Simulation summary

Within DFT-r2SCAN, Sc8NSe4S3 (R-3m) is found to have a CIELAB lightness L* of 65, a redness (a*) of 10, a CIELAB b* of 19 and a chroma (C*ab) of 22.

Ce4N2Se3 (Pnma) was studied in DFT-r2SCAN, where its distance to the convex hull equals 0.0 meV per atom, its cohesive energy equals 5.75 eV atom⁻¹ and its mass density equals 6.26 g/cm³.

Within r2SCAN+rVV10, ordered Sr0.75Ca0.25Po (Cmmm) is found to have an electron effective mass m* of 0.36 m_0.

Within r2SCAN+U, VHfSrO5 (C2/c) is found to have a magnitude of the V spin magnetic moment with spin-orbit coupling of 0.73 Bohr magnetons and a total ms (with SOC) of 1.00 μB per formula unit.

Within DFT-r2SCAN, Zn4Yb8Ba5O21 (I4/m) is found to have a zinc 3d occupation number per atom of 9.9, a band center ε_3d − E_VBM of occupied Zn states of -5.14 eV, an oxygen 2p occupation number per atom of 5.1 and a band center ε_2p − E_VBM of occupied O states of -2.22 eV.

HoV6Sn6 (P6/mmm) was studied in DFT-r2SCAN, where its V/N equals 18.4 A^3/atom.

LaSr3Sb3 (Cc) was studied in r2SCAN+rVV10, where its lanthanum 5d occupation number per atom equals 2.0, its lanthanum 4f occupation number per atom equals 0.2, its band center ε_4f − E_VBM of occupied La states equals -1.04 eV, its antimony 5s occupation number per atom equals 1.7, its band center ε_5s − E_VBM of occupied Sb states equals -8.37 eV and its antimony 5p occupation number per atom equals 4.6.

Within DFT-r2SCAN, Rb2Pd(NO2)2Cl2 (Cmce) is found to have an electric field gradient Vzz at O of -20.5 ×10²¹ V/m², an asymmetry parameter of the electric field gradient at O of 0.63, a magnitude of the O quadrupole coupling constant of 12.7 MHz and a highest NQR transition frequency for O of 3.57 MHz.